Calculated properties

[rev-vdW-DF2] one W-for-Si substitution 3.1 Å deep in PtSi(011) with Si termination, axes b < a < c, W relaxes off the site (remark: this method missed its lab check on pure metals; a host atom moved far off its site): W-for-Si substitution energy vs. solid tungsten and silicon = 3.12 eV, segregation energy E_seg with respect to the same type of site at a depth of 5.1 Å (negative if this site is favoured) = -0.45 eV
[scalar-relativistic ωB97M-V] F–Ta pair (neutral atoms, isolated), lowest electronic state found, relative to the separate atoms (remark: not checked against measurements; lacks spin-orbit coupling, which matters here): pair potential V(r) at r = 1.4 Å = 0.187 eV, pair potential V(r) at r = 1.5 Å = -3.195 eV